Task: estimate the r2SCANh result for disodium ditungstate (Na2W2O7) [Cmc21].
Answer: calculated Eg 3.47 eV

Task: estimate the r2SCAN+rVV10 result for the (1 0 2) surface plane of LaZnPO [P4/nmm].
Answer: surface energy per unit area 0.89 J/m²

Q: What does r²SCAN give for Ba2Ni5Si4 [C2/m]?
A: The rigidity modulus is 28 GPa and the tensile modulus is 73 GPa.

Task: estimate the r²SCAN result for Mg2TeSe [R3m].
Answer: rigidity modulus 15 GPa and tensile modulus 41 GPa

Task: estimate the r²SCAN result for the (0 0 1) surface plane of CaPd3Si2 [C2/m].
Answer: surface energy per unit area 1.37 J/m²

Q: What does r2SCAN+rVV10 give for MgIn2GeN4 [I-42m]?
A: The density ρ is 5.88 g/cc, the formation energy ΔEcp relative to the most competing phases is 39 meV/atom and the cohesion energy is 4.23 eV/atom.

Task: estimate the r²SCAN result for the (110) surface of NiHf2N2 [I4/mmm] (no spin).
Answer: surface energy per unit area 1.80 J/m²

Task: estimate the r²SCAN result for GeMo2O8 [P2/c].
Answer: formation enthalpy -1.91 eV/atom

Q: What does r²SCAN give for CaGa2Te4 [Cccm]?
A: The rigidity modulus is 16 GPa and the tensile modulus is 40 GPa.

Q: What does r2SCAN+U give for Lu2Mn2O7 [Fd-3m]?
A: The rigidity modulus is 126 GPa and the tensile modulus is 317 GPa.

Q: What does phonons at Γ and the response to a field (r2SCAN+rVV10) give for LiGaTeS [Pna21] (temperature: 600, bands: hse06, carriers: electrons, doping: 19)?
A: The εs (AMSET input) is 8.7 and the effective polar-optical-phonon (POP) energy is 37 meV.

Task: estimate the G₀W₀@HSE06 with spin-orbit coupling result for Ge2Se [Cmcm] (start: HSE06).
Answer: classification margin from one-shot GW 0.29 eV and signed inversion gap at the G0W0 level (negative when bands are inverted) -0.29 eV

Task: estimate the rev-vdW-DF2 result for KLiTe [P4/nmm].
Answer: calculated Eg^dir 2.47 eV

Q: What does r²SCAN give for Sr4Cd3Si5 [P-6m2]?
A: The rigidity modulus is 31 GPa and the tensile modulus is 77 GPa.

Q: What does r²SCAN give for Cu2HgSiS4 [Pmn21]?
A: The atomic volume is 19.2 A^3/atom.

Task: estimate the r2SCAN+U result for the (001) surface of α-MnMoO4-type CrVO4 [C2/m].
Answer: surface energy per unit area 0.89 J/m²

Q: What does ensemble Monte Carlo (on r2SCAN's valleys corrected by HSE06) give for CaGa2P2 [P63/mmc]?
A: The electron drift velocity vd at E = 100 kV/cm is 1.10 10⁷ cm/s.

Task: estimate the r²SCAN result for LaPdZnSi2 [I-4m2].
Answer: net magnetic moment μ 0.00 Bohr magnetons per atom

Task: estimate the r2SCAN, intrinsic part, bands filled at 300 K result for Sc4Sb3Te [Cmmm].
Answer: SHC for spin along the spin-current direction (r2SCAN) 9 ħ/e S/cm and spin Hall conductivity (r2SCAN) -10 ħ/e S/cm

Task: estimate the HSE result for LiDyW2O8 [P2/c] (remark: 4f levels left out).
Answer: calculated Eg 5.20 eV

Q: What does Boltzmann equation in r2SCAN give for scheelite-type yttrium orthoarsenate?
A: The relative coherence contribution to the lattice thermal conductivity at 300 K (BTE, r2SCAN) is 2.59 %, the lattice thermal conductivity anisotropy ratio κ_max/κ_min at 300 K (BTE, r2SCAN) is 1.46, the smallest eigenvalue of the κL tensor at 300 K (r2SCAN-BTE) is 8.88 W/mK, the mean relative phonon linewidth at 300 K (BTE, r2SCAN) is 1.05 %, the average κL at 300 K (BTE, r2SCAN) is 11.60 W/mK and the average lattice thermal conductivity at 300 K for a grain size of 20 nm (r2SCAN) is 5.05 W/mK.

Task: estimate the G0W0 with spin-orbit coupling result for Ga2GeSe [P-4m2].
Answer: calculated Eg 0.89 eV

Q: What does r²SCAN give for the (0 1 1) surface plane of K3TbF6 [P21/c]?
A: The surface energy per unit area is 0.37 J/m².

Task: estimate the G₀W₀@r2SCAN result for Li2SrSnO4 [I-42m].
Answer: hole complexity factor (G0W0) 1.0, G0W0 hole effective mass along the lightest direction 2.62 m₀, one-shot GW effective mass of holes in the heaviest direction 4.77 m₀, assured p-type complexity factor calculated with G0W0 0.9 and assured m*_DOS,h (G₀W₀) 2.56 m₀